## O-doped BAs (F-43m, 3.12% of As sites substituted, 1.1×10²¹ cm⁻³), non-SOC calculation, ordered array of charge-neutral dopants, local symmetry C_2v, undoped lattice constants from r2SCAN
TASK on r²SCAN geometries results
remark: not checked against measurements; another form is close in energy, and other methods may prefer it
theoretical mean energy of the second-lowest majority-spin impurity band in the gap above the valence band edge: 0.82 eV
theoretical onset of the second-lowest majority-spin impurity band in the band gap above the VBM: 0.62 eV
theoretical E_max of the second-lowest majority-spin gap-state band above the VB edge: 1.02 eV
occupancy of the second-lowest majority-spin band of impurity states in the forbidden gap: 0.0 %
fraction of the second-lowest majority-spin impurity band in the gap localized on O: 3 %
share of the second-lowest majority-spin intragap impurity band carried by the host atoms adjacent to the O dopant: 50 %

## 3C-SiC (F-43m) with O on 6.25% of the Si sites (3.0×10²¹ cm⁻³), periodic array of neutral dopants, at the undoped r2SCAN lattice, site symmetry mm2, no spin-orbit coupling
LAK on r²SCAN geometries results
remark: not checked against measurements
theoretical mean energy of the second-lowest majority-spin impurity band in the gap above the valence band edge: 0.64 eV
theoretical onset of the second-lowest majority-spin impurity band in the band gap above the VBM: 0.50 eV
theoretical E_max of the second-lowest majority-spin gap-state band above the VB edge: 0.83 eV
occupancy of the second-lowest majority-spin band of impurity states in the forbidden gap: 100 %
fraction of the second-lowest majority-spin impurity band in the gap localized on O: 22 %
share of the second-lowest majority-spin intragap impurity band carried by the host atoms adjacent to the O dopant: 45 %

## C-substituted InAlP₂ (P-4m2, 6.25% of Al atoms replaced, dopant density 6.8×10²⁰ cm⁻³), chemically ordered alloy, neutral supercell dopants, host r2SCAN lattice constants, m site symmetry, SOC neglected
r²SCAN results
remark: not checked against measurements; another form is close in energy, and other methods may prefer it
theoretical mean energy of the second-lowest majority-spin impurity band in the gap above the valence band edge: 1.74 eV
theoretical onset of the second-lowest majority-spin impurity band in the band gap above the VBM: 1.56 eV
theoretical E_max of the second-lowest majority-spin gap-state band above the VB edge: 1.88 eV
occupancy of the second-lowest majority-spin band of impurity states in the forbidden gap: 0.0 %
fraction of the second-lowest majority-spin impurity band in the gap localized on C: 13 %
share of the second-lowest majority-spin intragap impurity band carried by the host atoms adjacent to the C dopant: 28 %

## MgZnO₂:Mo (Pmc2₁, No. 26) with Mo substituting for 3.12% of the Mg (6.6×10²⁰ cm⁻³), ordered alloy, periodic array of neutral dopants, at the undoped r2SCAN lattice, site symmetry 1, no spin-orbit coupling
LAK on r²SCAN geometries results
remark: not checked against measurements; another form is close in energy, and other methods may prefer it
theoretical mean energy of the second-lowest majority-spin impurity band in the gap above the valence band edge: 2.57 eV
theoretical onset of the second-lowest majority-spin impurity band in the band gap above the VBM: 2.53 eV
theoretical E_max of the second-lowest majority-spin gap-state band above the VB edge: 2.57 eV
occupancy of the second-lowest majority-spin band of impurity states in the forbidden gap: 100 %
fraction of the second-lowest majority-spin impurity band in the gap localized on Mo: 69 %
share of the second-lowest majority-spin intragap impurity band carried by the host atoms adjacent to the Mo dopant: 22 %

## β-Ga₂O₃ (space group C2/m) doped with 1.6×10²¹ cm⁻³ Te (4.17% substitution on the Ga sublattice), neutral impurity under periodic boundary conditions, site surrounded by 6 O, site-symmetry group m (C_s), cell held at the undoped r2SCAN lattice, without spin-orbit coupling
r²SCAN results
remark: not checked against measurements; another form is close in energy, and other methods may prefer it
theoretical mean energy of the second-lowest majority-spin impurity band in the gap above the valence band edge: 3.22 eV
theoretical onset of the second-lowest majority-spin impurity band in the band gap above the VBM: 3.05 eV
theoretical E_max of the second-lowest majority-spin gap-state band above the VB edge: 3.32 eV
occupancy of the second-lowest majority-spin band of impurity states in the forbidden gap: 100 %
fraction of the second-lowest majority-spin impurity band in the gap localized on Te: 52 %
share of the second-lowest majority-spin intragap impurity band carried by the host atoms adjacent to the Te dopant: 31 %

## 3C-SiC (F-43m) with Zn on 3.12% of the C sites (1.5×10²¹ cm⁻³), periodic array of neutral dopants, at the undoped r2SCAN lattice, no spin-orbit coupling
LAK on r²SCAN geometries results
remark: not checked against measurements; the valence band edge is ill-defined
theoretical mean energy of the second-lowest majority-spin impurity band in the gap above the valence band edge: 1.30 eV
theoretical onset of the second-lowest majority-spin impurity band in the band gap above the VBM: 1.18 eV
theoretical E_max of the second-lowest majority-spin gap-state band above the VB edge: 1.49 eV
occupancy of the second-lowest majority-spin band of impurity states in the forbidden gap: 100 %
fraction of the second-lowest majority-spin impurity band in the gap localized on Zn: 28 %
share of the second-lowest majority-spin intragap impurity band carried by the host atoms adjacent to the Zn dopant: 27 %